PbZrP2O8 in P-3m1 by DFT-PBEsol => K0 79 GPa
ordered AlAs0.8Sb0.2 in R3m, rhombohedral by PET-OMAD-S (machine-learned potential) => K0 62 GPa
YNi2Ga in P63/mmc by DFT-PBEsol => K0 103 GPa
AgAuSn2 in P4/mmm by DFT-PBEsol => K0 82 GPa
HfVGe4 in C2/m, monoclinic by PET-OMat-S (machine-learned potential) => K0 116 GPa
OsPdAs in F-43m by DFT-PBEsol => K0 221 GPa
Y5ScC4 in C2/m, monoclinic by DFT-PBEsol => K0 59 GPa
InGa5P3As3 in P3m1, trigonal by PET-OMat-S (machine-learned potential) => K0 63 GPa
Na2CuRhCl6 in R3 by PET-OMat-S+D3(BJ) (machine-learned potential) (remark: doubtful: it relaxed to a cell whose proportions differ from the given one's by over 8%) => K0 26 GPa
Lu2ZnC in P63/mmc by PET-OMat-S (machine-learned potential) => K0 70 GPa
WCo3In2 in P4/mmm, tetragonal by PET-OMat-S (machine-learned potential) => K0 145 GPa
Ca3MgPSbI2 in Pm by DFT-PBEsol => K0 30 GPa
RbKNaBi in F-43m by MACE-MPA-0 (machine-learned potential) => K0 16 GPa
Ba2MnH7 in Cm by DFT-r2SCAN => K0 41 GPa
Ti3Al2 in R-3m by EAM (force field) => K0 85 GPa
Pb6ZnTe7 in I4/mmm, tetragonal by MACE-MPA-0 (machine-learned potential) => K0 29 GPa
HfRuIrSi2 in I-4m2, tetragonal by DFT-PBEsol => K0 221 GPa
CsAg2RhCl6 in R-3, rhombohedral by MACE-MPA-0 (machine-learned potential) => K0 17 GPa
LiSe8 in P-1, triclinic by rVV10 => K0 20 GPa
TiSi5C6 in P3m1, trigonal by HISS => K0 232 GPa
SrIr3B2 in P6/mmm, hexagonal by MACE-MPA-0 (machine-learned potential) => K0 223 GPa
ordered SrMgSi0.5Ge0.5 in P4mm, tetragonal by DFT-HSE06 => K0 44 GPa
ordered NaMgP0.5Sb0.5 in P4mm, tetragonal by DFT-PBEsol => K0 33 GPa
Zr5TiO6 in P-6, hexagonal by DFT-PBEsol => K0 215 GPa
Mg2HfRh4In in P4/mmm, tetragonal by DFT-PBEsol => K0 164 GPa
ordered Cs0.5Rb0.5F in P4/mmm, tetragonal by PET-MAD-S 1.6+D3(BJ) (machine-learned potential) => K0 35 GPa
Al6N2P3As in P3m1 by DFT-HSE06 => K0 104 GPa
ordered Ta1.5Nb2.5Pt in Amm2, orthorhombic by DFT-PBEsol => K0 210 GPa
Li2ScRhO4 in P2/m, monoclinic by SevenNet-l3i5 (machine-learned potential) => K0 110 GPa
K2TiNbO6 in Fm-3m, cubic by DFT-PBEsol => K0 171 GPa
CaLa2Hg3 in P4/mmm, tetragonal by DFT-PBEsol => K0 50 GPa
Ba2Au3Si in Pmm2, orthorhombic by PET-MAD-S 1.6 (machine-learned potential) => K0 54 GPa